Calculated properties

HNMe2 adsorbed on hydroxylated monoclinic ZrO2(-111), with 2.3 terminal OH, 2.3 bridging OH and 2.3 H2O per nm², coverage 0.75 per nm², intact by r²SCAN+rVV10 => shortest bond from adsorbate N to surface Zr 2.51 Å, largest change in C-N bond length on adsorption 0.025 Å